Q: What does r2SCAN+rVV10 + transition-state theory with a kT/h prefactor give for three-coordinated Si bonded to one Ge, one O and one Si near the interface of HfO$_2$/SiO$_2$ on Si$_{0.5}$Ge$_{0.5}$(001) biaxially strained to Si (0.7 Å into the Si0.5Ge0.5 from interface 1, the upper (001) face of Si0.5Ge0.5 against SiO2, total charge 0, reaction: Si• + NH3 → Si-NH2 + H) (remark: one path at one site in one model; the released atom ends up bonded, not free; not checked against measurements)?
A: The base-10 logarithm of the zero-point-corrected forward rate in s⁻¹ at 125 °C is -19.2, the base-10 logarithm of the zero-point-corrected forward rate in s⁻¹ at 400 °C is -5.8, the log10 of the backward rate constant in s⁻¹, including ZPE correction, at 125 °C is -4.8 and the log10 of the backward rate constant in s⁻¹, including ZPE correction, at 400 °C is 2.7.

Task: estimate the RPBE + transition-state theory with a kT/h prefactor result for a normal In–O bond near the Al$_2$O$_3$/In$_{0.5}$Ga$_{0.5}$As interface on the cation-terminated (001) face (0.5 Å into the amorphous Al2O3 from interface 1, the upper cation-terminated (001) face of In0.5Ga0.5As against Al2O3, total charge 0, reaction: among the atoms of In-O + H2, a step that breaks As-In, As-In, Ga-O, In-O and H-H and forms In-O, In-O, Ga-H and O-H) (remark: one path at one site in one model; a more direct path may be much lower; not checked against measurements).
Answer: base-10 logarithm of the zero-point-corrected forward rate in s⁻¹ at 125 °C 7.3 and base-10 logarithm of the zero-point-corrected forward rate in s⁻¹ at 400 °C 9.8

Task: estimate the HSE06 + transition-state theory with a kT/h prefactor result for oxygen vacancy near the Si$_4$O$_5$N$_2$/Si(001) interface (1.3 Å into the Si from interface 2, total charge +1, reaction: Si-H-Si → Si-Si + H on a nearby anion) (remark: one path at one site in one model; not checked against measurements).
Answer: base-10 logarithm of the zero-point-corrected forward rate in s⁻¹ at 125 °C -3.7 and base-10 logarithm of the zero-point-corrected forward rate in s⁻¹ at 400 °C 3.3

Task: estimate the HSE06+D3(BJ) + transition-state theory with a kT/h prefactor result for an O vacancy near the interface of amorphous Al$_2$O$_3$ on monolayer WSe$_2$ (5.8 Å into the amorphous Al2O3 from interface 1, total charge +1, reaction: H in the O vacancy → the vacancy + H on a nearby anion) (remark: one path at one site in one model; not checked against measurements).
Answer: base-10 logarithm of the zero-point-corrected forward rate in s⁻¹ at 125 °C -21.5 and base-10 logarithm of the zero-point-corrected forward rate in s⁻¹ at 400 °C -7.2

Q: What does r2SCAN + transition-state theory with a kT/h prefactor give for a regular O atom near the interface of amorphous Al2O3 on amorphous In3GaZn2O8 (2.0 Å into the amorphous Al2O3 from interface 1, total charge +1, reaction: O-H → H on another O, sought towards the channel's middle) (remark: one path at one site in one model; not checked against measurements)?
A: The base-10 logarithm of the zero-point-corrected forward rate in s⁻¹ at 125 °C is 0.2, the base-10 logarithm of the zero-point-corrected forward rate in s⁻¹ at 400 °C is 5.6, the log10 of the backward rate constant in s⁻¹, including ZPE correction, at 125 °C is -3.5 and the log10 of the backward rate constant in s⁻¹, including ZPE correction, at 400 °C is 3.4.

Task: estimate the HISS + transition-state theory with a kT/h prefactor result for a Si₂Ge≡Ge• centre near the SiO$_2$/relaxed Si$_{0.5}$Ge$_{0.5}$(001) interface (0.5 Å into the Si0.5Ge0.5 from interface 2, total charge -1, reaction: Ge-H + H in a bond of the channel → bare Ge + H2) (remark: one path at one site in one model; the bonds that change differ from those named; may include a change elsewhere in the stack; the same calculation in HSE06 missed its lab check).
Answer: base-10 logarithm of the zero-point-corrected forward rate in s⁻¹ at 125 °C -1.4, base-10 logarithm of the zero-point-corrected forward rate in s⁻¹ at 400 °C 4.7, log10 of the backward rate constant in s⁻¹, including ZPE correction, at 125 °C -6.9 and log10 of the backward rate constant in s⁻¹, including ZPE correction, at 400 °C 1.4

Q: What does r2SCAN+rVV10 + transition-state theory with a kT/h prefactor give for a Si dangling bond (backed by two O and one Si) near the interface of SiO2 on Si(111) (1.4 Å into the amorphous SiO2 from interface 1, total charge 0, reaction: Si-H + H′2 → Si-H′ + HH′) (remark: one path at one site in one model; the same calculation in HSE06 missed its lab check)?
A: The base-10 logarithm of the zero-point-corrected forward rate in s⁻¹ at 125 °C is -12.3, the base-10 logarithm of the zero-point-corrected forward rate in s⁻¹ at 400 °C is -1.8, the log10 of the backward rate constant in s⁻¹, including ZPE correction, at 125 °C is -12.3 and the log10 of the backward rate constant in s⁻¹, including ZPE correction, at 400 °C is -1.8.

Q: What does HSE06 + transition-state theory with a kT/h prefactor give for O vacancy near the amorphous HfO$_2$/amorphous SiO$_2$ interface (model 2) (1.8 Å into the amorphous HfO2 from interface 1, total charge 0, reaction: among the atoms of the O vacancy + H2, a step that breaks Hf-O, Hf-O, Hf-H, Hf-H, Hf-O and Hf-O and forms Hf-H, Hf-H, Hf-O and Hf-H) (remark: one path at one site in one model; a more direct path may be much lower; not checked against measurements)?
A: The base-10 logarithm of the zero-point-corrected forward rate in s⁻¹ at 125 °C is 7.0, the base-10 logarithm of the zero-point-corrected forward rate in s⁻¹ at 400 °C is 9.7, the log10 of the backward rate constant in s⁻¹, including ZPE correction, at 125 °C is -3.4 and the log10 of the backward rate constant in s⁻¹, including ZPE correction, at 400 °C is 3.5.

Q: What does HSE06 + transition-state theory with a kT/h prefactor give for a Si dangling bond (backed by two Si and one Ge, a model of the Pb1 centre) near the interface of SiO$_2$ on Si$_{0.75}$Ge$_{0.25}$(001) pseudomorphic to Si (1.0 Å into the Si0.75Ge0.25 from interface 1, total charge 0, reaction: Si-F + H2O → Si-OH + HF) (remark: one path at one site in one model; a higher saddle may be missing; not checked against measurements)?
A: The base-10 logarithm of the zero-point-corrected forward rate in s⁻¹ at 125 °C is -4.7, the base-10 logarithm of the zero-point-corrected forward rate in s⁻¹ at 400 °C is 2.8, the log10 of the backward rate constant in s⁻¹, including ZPE correction, at 125 °C is -0.5 and the log10 of the backward rate constant in s⁻¹, including ZPE correction, at 400 °C is 5.2.

Task: estimate the HSE06 + transition-state theory with a kT/h prefactor result for a Ge dangling bond back-bonded to three Ge atoms near the GeO$_2$/Ge(001) interface (1.5 Å into the Ge from interface 2, total charge 0, reaction: Ge• + NH3 → Ge-NH2 + H) (remark: one path at one site in one model; the bonds that change differ from those named; the released atom ends up bonded, not free; not checked against measurements).
Answer: base-10 logarithm of the zero-point-corrected forward rate in s⁻¹ at 125 °C -2.3 and base-10 logarithm of the zero-point-corrected forward rate in s⁻¹ at 400 °C 4.1

Task: estimate the HSE06 + transition-state theory with a kT/h prefactor result for a Si dangling bond (backed by three N) near the interface of Si3N4 on the polar faces of Al0.25Ga0.75N (1.0 Å into the amorphous Si3N4 from interface 2, the N face, (000-1), of Al0.25Ga0.75N against Si3N4, total charge 0, reaction: Si-H + HF → Si-F + H2) (remark: one path at one site in one model; not checked against measurements).
Answer: base-10 logarithm of the zero-point-corrected forward rate in s⁻¹ at 125 °C -10.7, base-10 logarithm of the zero-point-corrected forward rate in s⁻¹ at 400 °C -0.8, log10 of the backward rate constant in s⁻¹, including ZPE correction, at 125 °C -9.0 and log10 of the backward rate constant in s⁻¹, including ZPE correction, at 400 °C 0.2

Q: What does r2SCAN + transition-state theory with a kT/h prefactor give for a Si dangling bond back-bonded to three Si atoms near the HfSiO$_4$/Si(001) interface (0.5 Å into the Si from interface 2, the lower (001) face of Si against HfSiO4, total charge 0, reaction: Si• + H2O → Si-OH + H) (remark: one path at one site in one model; the released atom ends up bonded, not free; an end point may not be fully relaxed; more than one step, with one saddle converged; the path dips below its start; not checked against measurements)?
A: The base-10 logarithm of the zero-point-corrected forward rate in s⁻¹ at 125 °C is 5.4 and the base-10 logarithm of the zero-point-corrected forward rate in s⁻¹ at 400 °C is 8.7.